Cs5AgSe3 (space group P-62m, no. 189) / PET-OMAD-S+D3(BJ) (machine-learned potential) / formation energy from the elements: -0.89 eV/atom
SnPtSSe3 (space group Pm, no. 6), free-standing 2D crystal, 1 ML / PET-MAD-S 1.6 (machine-learned potential) (remark: doubtful: it includes the strain energy of another functional's geometry) / formation energy from the elements: -0.42 eV/atom